TiNbTe2Se2 [P2/m] / r2SCAN+rVV10 / energy of formation: -0.90 eV/atom
Mn2Fe6O11 [P1] / r2SCAN+rVV10 / energy of formation: -1.72 eV/atom
OsSiTa [F-43m, no. 216] / r²SCAN / energy of formation: -0.30 eV/atom
AsMnZr [Pnma, no. 62] / r²SCAN / energy of formation: -0.87 eV/atom
AgBiI6Rb2 [P-3m1, no. 164] / r2SCAN+rVV10 / energy of formation: -0.93 eV/atom
O6RaSrTi2 [Cmc2_1, no. 36] / r²SCAN / energy of formation: -3.31 eV/atom
CoFeY [Imma, no. 74] / r²SCAN / energy of formation: -0.07 eV/atom
Na2AgF4 [P21/c] / r²SCAN / energy of formation: -2.26 eV/atom
AuHfPd [P4/nmm, no. 129] / r²SCAN / energy of formation: -0.79 eV/atom
Cl2F2KMn [P4/mmm, no. 123] / r2SCAN+U / energy of formation: -2.26 eV/atom
ordered Sn0.5Ge0.5Se [R-3m, no. 166] / GGA-PBE / energy of formation: -0.31 eV/atom
AlLi3S4Zn [P1, no. 1] / r2SCANh / energy of formation: -1.37 eV/atom
Br2FrRa2Sb [P-3m1, no. 164] / r2SCAN+rVV10 / energy of formation: -1.72 eV/atom
BBaF5 [Pmn2_1, no. 31] / GGA-PBE / energy of formation: -3.37 eV/atom
Au7Gd3Pd2 [P4/mmm, no. 123] / r²SCAN / energy of formation: -0.59 eV/atom
Ba2LuTaO6 [Fm-3m] / GGA-PBE / energy of formation: -3.17 eV/atom
ordered CsAlTe0.5Se1.5 [C2/c, no. 15] / HSEsol / energy of formation: -1.22 eV/atom
MoNTe [P4/nmm, no. 129] / r2SCAN+rVV10 / energy of formation: -0.19 eV/atom
As8FeO24Pb3 [C2/m, no. 12] / r2SCAN+U+rVV10 / energy of formation: -1.47 eV/atom
Fe2P2Sc [I4/mmm, no. 139] / GGA-PBE / energy of formation: -0.99 eV/atom
BaO6Ra2Te [C2/m, no. 12] / r²SCAN / energy of formation: -2.43 eV/atom
Cl4O3Ta2 [C2/m, no. 12] / r2SCAN+D4 / energy of formation: -2.33 eV/atom
Pd6SbSn [Fm-3m, no. 225] / r²SCAN / energy of formation: -0.43 eV/atom
B2H6 [C2/m, no. 12] / r2SCAN+D4 / energy of formation: -0.04 eV/atom
MnO3Rb3 [C2/m, no. 12] / r²SCAN / energy of formation: -1.62 eV/atom
As3Be4Na [P4/mmm, no. 123] / GGA-PBE / energy of formation: -0.20 eV/atom
CaEuK4Te4 [I222, no. 23] / GGA-PBE / energy of formation: -1.20 eV/atom
H7Mg2Mn [Fmm2, no. 42] / r²SCAN / energy of formation: -0.20 eV/atom
Cl5InSn2 [P2_1/c, no. 14] / HSEsol / energy of formation: -1.00 eV/atom
F7MnNp [Imma, no. 74] / r2SCAN+U / energy of formation: -3.37 eV/atom
Bi4CuPd5 [Pmm2, no. 25], NSP calculation / r²SCAN / energy of formation: -0.18 eV/atom
KCrPO4 [C2/c] / GGA-PBEsol / energy of formation: -2.05 eV/atom